Computed values

Task: estimate the HSE06 hybrid DFT result for TlBO2 [Pnma].
Answer: calculated least direct gap 3.88 eV

Task: estimate the r²SCAN+U+rVV10 result for CrCl2F [Immm, #71].
Answer: calculated least direct gap 2.64 eV

Task: estimate the HSE06 hybrid DFT result for hexagonal LiCdBO3.
Answer: calculated least direct gap 4.20 eV

Task: estimate the HSE06 hybrid DFT result for SiC [I4cm, #108].
Answer: calculated least direct gap 3.75 eV, density 2.89 g/cm³ and energy above competing phases 200 meV/atom
As measured, SiC (3C, F-43m) has a smallest direct gap of 6.0 eV (298 K). As measured, SiC (4-layer polytype, P63mc) has a density of 3.21 g/cm³ (ceramic, sintered, mixed 4H/6H, powder with 0.6 wt% O).

Task: estimate the HSE06 hybrid DFT result for MgZnNF [I41md].
Answer: calculated least direct gap 2.36 eV, density 4.70 g/cm³ and energy above competing phases 145 meV/atom

Task: estimate the HSE06 hybrid DFT result for K2MoO4 [C2/m, #12].
Answer: calculated least direct gap 6.02 eV and calculated band gap with spin-orbit coupling 5.88 eV

Task: estimate the HSE06 hybrid DFT result for CaInGaO4 [Pnma, #62].
Answer: calculated least direct gap 3.91 eV, density 5.18 g/cm³ and energy above competing phases 20 meV/atom

Task: estimate the HSE06 hybrid DFT result for MgBe2F6 [C2/c, #15].
Answer: calculated least direct gap 9.91 eV

Task: estimate the HSE06 hybrid DFT result for LaHfSiB3O10 [Pc].
Answer: calculated least direct gap 6.46 eV, density 5.63 g/cm³ and energy above competing phases 79 meV/atom

Q: What does HSE06 hybrid DFT give for Y2O2Se [P-3m1]?
A: The calculated least direct gap is 3.43 eV and the calculated band gap with spin-orbit coupling is 3.05 eV.

Q: What does HSE06 hybrid DFT give for RbMo2O4 [C2/c, #15]?
A: The calculated least direct gap is 0.97 eV.

Q: What does HSE06 hybrid DFT give for CaAl2P2 [P63/mmc, #194]?
A: The calculated least direct gap is 2.47 eV.

Q: What does HSE06 hybrid DFT give for SrLaYScO5Cl [Pcca, #54]?
A: The calculated least direct gap is 5.69 eV.

Task: estimate the HSE06 hybrid DFT result for PbTi3O7 [C2/c].
Answer: calculated least direct gap 3.85 eV and calculated band gap with spin-orbit coupling 3.76 eV

Task: estimate the r²SCANh result for Na3PtO4 [P2/c].
Answer: calculated least direct gap 0.99 eV, density 5.91 g/cm³ and energy above competing phases 30 meV/atom

Q: What does HSE06 hybrid DFT give for Ba2CuHfPO3 [P4/nmm, #129]?
A: The calculated least direct gap is 0.37 eV and the calculated band gap with spin-orbit coupling is 0.33 eV.